Calculated properties

Within DFT (r2SCAN), a (110) film of MoNi2Zn (about 7 Å thick, with W for the outermost Mo) is found to have a work function of 4.55 eV.
A (100)-oriented surface of tetragonal Ta₅Mo₄ intermetallic [I4/mmm] (4.8 Å thin film) was studied in DFT (r2SCAN), where its work function equals 3.64 eV.
Within r2SCAN+SOC, a (101̄0)-oriented surface of trigonal Hf₂VN₃ (hafnium vanadium nitride) [P3̄m1] (8.1 Å thin film) (remark: doubtful) is found to have a work function of 3.68 eV.
A (110)-oriented surface of orthorhombic Mg₄La₂PtAg intermetallic [Amm2] (9.7 Å thin film) was studied in DFT-PBEsol, where its work function equals 3.53 eV.
Chlorine replacing fluorine (site 1 of 2) in a sheet of PdTaF₆ (palladium tantalum fluoride) (1/24 substitution) was studied in vdW-DF3-opt1, where its work function equals 6.36 eV.
A (110) film of WMoGe4 (about 9 Å thick, with Ti for the outermost Mo) was studied in DFT (r2SCAN), where its work function equals 4.00 eV.
A (110)-oriented surface of tetragonal Rh₅Cu intermetallic [P4/mmm] (7.6 Å thin film) was studied in r2SCAN+rVV10+SOC, where its work function equals 5.13 eV.
A (010)-oriented surface of orthorhombic CoZnSn intermetallic [Ama2] (8.1 Å thin film) was studied in r2SCAN+rVV10, where its work function equals 4.47 eV.
A (110)-oriented surface of tetragonal TaNb₃Ru₄ intermetallic [P4/mmm] (8.6 Å thin film) was studied in DFT-PBEsol, where its work function equals 4.70 eV.
A (001)-oriented slab of PtPd₃Ag₂ intermetallic (around 8 Å in thickness, indices relative to the ordered structure's axes, outermost Ag exchanged for Cd) was studied in DFT-PBEsol, where its work function equals 4.51 eV.
A (100)-oriented surface of tetragonal Zr₄Ag₃ intermetallic [I4/mmm] (8.4 Å thin film) was studied in v2-sregTM, where its work function equals 3.53 eV.
A (100)-oriented surface of tetragonal LaRhNiSi₂ (lanthanum rhodium nickel silicide) [I4̄m2] (4.1 Å thin film) was studied in DFT (r2SCAN), where its work function equals 3.83 eV.